HISS run on O_i near the a-HfO2/1L-WS2 interface, 0.1 Å into the monolayer WS2 from interface 1, bonded to 1 S at charge 0, bonded to 1 H + 1 Hf at charge -2 (remark: one site in one model; a metastable level in HSE06; the defect moves or rebonds away from this site; the same calculation in HSE06 missed its lab check) finished: Fermi level at the -1/-2 charge-state crossover, relative to the monolayer WS2 VBM = 0.39 eV